DFT results

monoclinic Bi<sub>6</sub>MoO<sub>9</sub>Cl<sub>6</sub> (space group #11) | r²SCAN+D4 | energy of formation: -1.58 eV/atom
hexagonal Sr<sub>3</sub>Sc<sub>4</sub>Zn<sub>10</sub> (space group #187) | DFT (PBEsol) | net moment: 0.00 μB/atom
triclinic Mg<sub>11</sub>Mo<sub>12</sub>O<sub>48</sub> (space group #2) | r²SCAN+U | largest atomic moment: 0.61 μB | magnetisation: 0.00 T | lead of parallel spins over the best other order: -1 meV per magnetic atom
monoclinic AcIr<sub>2</sub>Si<sub>2</sub>(001) surface (space group #14) | DFT (r2SCAN) | work function: 2.68 eV
monoclinic Al<sub>2</sub>GeO<sub>5</sub> (space group #15) | HSEsol | energy of formation: -2.71 eV/atom
monoclinic CaSb<sub>2</sub>O<sub>4</sub> (space group #12) | DFT (r2SCAN) | energy of formation: -2.02 eV/atom
KPb6TcS24 (space group Pm), share: 40 | HSE06 with 40% exact exchange | band gap by HSE06 with 40% exact exchange: 0.73 eV
Rb2TiO3 (space group C2/m) | DFT (r2SCAN) | electronic permittivity by r2SCAN: 2.76